Computed values

| Formula | System | Method | Remark | Result |
|---|---|---|---|---|
| the reaction Co(EtCp)2* → Co(cyclo[C(CHCH3)CHCHCHCH])(EtCp)* + H* on Si-terminated CoSi2(111) precovered with 4.0 CH3 per nm² | 1.49 nm² cell | RPBE//rev-vdW-DF2 | - | transition-state energy relative to that on the clean surface, both referenced to the gas phase 0.49 eV |
| elementary step Mo(NH3)I2* → MoI2* + NH3* on the Mo/N termination of β-Mo2N(001) | - | rev-vdW-DF2 | the barrier may be far too high, as the path may not begin at the reactant's lowest pose | molybdenum-nitrogen distance in the activated complex (bond being broken) 2.51 Å; magnitude of the imaginary frequency at the transition state in the rigid-slab approximation 124 cm-1; total net Bader charge of the adsorbed species in the TS geometry -0.41 e; ZPE correction to Ea,fwd -0.05 eV |